First-principles data

When neutral Ti_Zr in Zn4TiZr (F-43m) (24-atom supercell, referenced to the pure elements) is calculated with PBEsol, the defect formation energy is 0.37 eV.